Task: estimate the DFT-r2SCAN result for a neutral nitrogen vacancy in Mn3TiN4 in Pm-3m, #221 (N-rich conditions).
Answer: E_f 0.8 eV